First-principles data

| Formula | Space group | Case | Method | Remark | Bulk modulus [GPa] | experiment |
|---|---|---|---|---|---|---|
| SnGeN2 | #194 | - | PET-OMat-S (machine-learned potential) | - | 127 | - |
| AuIn4 | Ccce | - | PET-OMat-S (machine-learned potential) | - | 43 | - |
| intermetallic W6PtAg | #200 | - | PET-OMAD-S (machine-learned potential) | - | 286 | - |
| CuGeP2 | I-42d | - | MACE-MPA-0 (machine-learned potential) | - | 73 | - |
| TaW2N3 | R32 | - | r²SCAN | - | 385 | - |
| intermetallic Sc3Ti3In2 | #38 | - | PET-OMat-S (machine-learned potential) | - | 72 | - |
| lanthanum cobalt rhodium silicide (La2CoRhSi6) | #38 | - | MACE-MPA-0 (machine-learned potential) | - | 125 | - |
| TaSiC2 | Pmn21 | - | MACE-MPA-0 (machine-learned potential) | - | 146 | - |
| intermetallic MgPd2Cu | #123 | - | PET-OMAD-S (machine-learned potential) | doubtful: it relaxed to a cell whose proportions differ from the given one's by over 8% | 132 | - |
| intermetallic ScZn2 | #191 | - | SevenNet-0 (machine-learned potential) | - | 84 | - |
| lanthanum europium iron carbide (LaEu3Fe4C4) | #107 | - | MACE-MPA-0 (machine-learned potential) | doubtful: it relaxed to a cell whose proportions differ from the given one's by over 8% | 75 | - |
| vanadium gold aluminum carbide (V4AuAlC2) | #187 | - | GGA-PBEsol | - | 201 | - |
| InAl4Sb2P3 | Cm | - | GGA-PBEsol | - | 67 | - |
| Ba4S3Se | #221 | - | PET-MAD-S 1.6+D3(BJ) (machine-learned potential) | - | 44 | - |
| strontium platinum oxide (SrPtO3) | #63 | - | GGA-PBEsol | - | 161 | - |
| vanadium cadmium iodide (VCdI4) | #12 | - | rVV10 | - | 22 | - |
| intermetallic Pt4Zn6LiAu | #139 | - | MACE-MPA-0 (machine-learned potential) | - | 120 | - |
| intermetallic ZrTiAg | #107 | - | GGA-PBEsol | - | 118 | - |
| intermetallic Hf2VRu | #123 | - | GGA-PBEsol | not the ground state | 164 | - |
| TiNb | Fd-3m | - | GGA-PBEsol | - | 148 | - |
| niobium vanadium nitride (NbVN2) | #25 | (1+1) SL | GGA-PBEsol | - | 339 | - |
| BaSn2O3 | C2/c | - | PET-OMat-S (machine-learned potential) | - | 40 | - |
| AlNbPt2 | P4/mmm | - | PET-OMAD-S (machine-learned potential) | - | 215 | - |
| beta-Ga2O3 | C2/m | - | PET-OMAD-S (machine-learned potential) | - | 165 | bulk modulus = 185 GPa (β, 298 K, Voigt average of measured single-crystal stiffnesses) |
| cobalt platinum nickel silicide (CoPtNiSi3) | #160 | - | PET-OMat-S (machine-learned potential) | - | 148 | - |
| intermetallic RuNiZnGa | #216 | - | HISS | - | 204 | - |
| AlB5P5As | #6 | - | GGA-PBEsol | - | 137 | - |
| W2SiGe | Cmmm | - | PET-OMat-S (machine-learned potential) | - | 197 | - |
| CdTiSeO6 | #149 | - | B3LYP | - | 126 | - |
| intermetallic MgYAlSn2 | #156 | - | HSE03 | - | 56 | - |
| Y2Se2Te | #164 | - | MACE-MPA-0 (machine-learned potential) | - | 53 | - |
| Lu2Sn2O7 | C2/m | - | SevenNet-l3i5 (machine-learned potential) | - | 113 | - |